1. a shorted capacitor of wurtzite AlN (0001) between W(110) electrodes, 8 cation planes thick, bcc W strained to fit the film, abrupt single-domain model, polarized from bottom to top, with one N vacancy in the outermost layer at the top interface, one per 42 Å², neutral cell: r2SCAN+rVV10 (remark: not checked against measurements) distance from the emptied site to the nearest Al (after relaxation) 1.86 Å